DFT results

With MACE-MPA-0+D3(BJ) (machine-learned potential), we obtain for W2SSe3 in Pmn21 (-2.25% biaxial strain in the (001) plane, other dimensions held) an energy relative to the unstrained structure of 15.59 meV/atom and an average in-plane stress (tensile positive) of -5.717 GPa. Calculations on TiZrS4 in P-3m1 (+2.4% biaxial strain in the (0001) plane) with r²SCAN+D3(BJ) yield an energy relative to the unstrained structure of 11.94 meV/atom and an average in-plane stress (tensile positive) of 3.803 GPa. Calculations on Ti₉Nb in P6̄m2 (ε_[0001] = -1.5%, uniaxial) with PET-MAD-S 1.6 (machine-learned potential) yield an energy relative to the unstrained structure of 1.859 meV/atom and a σ (uniaxial, tension positive) of -2.302 GPa. With MACE-MPA-0 (machine-learned potential), we obtain for a 2D sheet of Bi₂Se₃ (isotropic in-plane strain of +0.8%) an energy relative to the unstrained structure of 0.562 meV/atom and an average in-plane stress (tensile positive) of 0.257 N/m. With PET-OMat-S (machine-learned potential), we obtain for Ba₃SnTi₂O₉ in P4/mmm (+1.6% axial strain along [001] at fixed cross-section) an energy relative to the unstrained structure of 2.754 meV/atom and a σ (uniaxial, tension positive) of 3.930 GPa. With PET-MAD-S 1.6 (machine-learned potential), we obtain for CaCu₃Zn₂ in Cmmm ((010) in-plane biaxial strain of -2%) an energy relative to the unstrained structure of 5.454 meV/atom and an average in-plane stress (tensile positive) of -2.862 GPa. Calculations on Co₃NiCu in R3m (ε_[0001] = +0.8%, uniaxial) with EAM (force field) yield an energy relative to the unstrained structure of 0.555 meV/atom and a σ (uniaxial, tension positive) of 1.966 GPa. Calculations on RuNi in R3̄m ((0001) in-plane biaxial strain of +2%, no out-of-plane cell relaxation) with SevenNet-0 (machine-learned potential) yield an energy relative to the unstrained structure of 18.32 meV/atom and an average in-plane stress (tensile positive) of 11.07 GPa. With EAM (force field), we obtain for Pt₂CuAl in P4/mmm (ε_[110] = -1.5%, uniaxial) (remark: doubtful: it relaxed to a cell whose proportions differ from the given one's by over 8%) an energy relative to the unstrained structure of 1.816 meV/atom and a σ (uniaxial, tension positive) of -2.785 GPa. With PET-OMat-S (machine-learned potential), we obtain for gray tin (Sn) ((001) in-plane biaxial strain of -1.5%) an energy relative to the unstrained structure of 2.740 meV/atom and an average in-plane stress (tensile positive) of -0.808 GPa. With Stillinger-Weber (force field), we obtain for Zn₃SeTe₂ in P3m1 ((0001) in-plane biaxial strain of +2%, no out-of-plane cell relaxation) an energy relative to the unstrained structure of 9.776 meV/atom and an average in-plane stress (tensile positive) of 2.754 GPa. With PET-OMat-S (machine-learned potential), we obtain for Ru5Rh in C2/m (+0.8% biaxial strain in the (001) plane) an energy relative to the unstrained structure of 3.557 meV/atom and an average in-plane stress (tensile positive) of 5.033 GPa.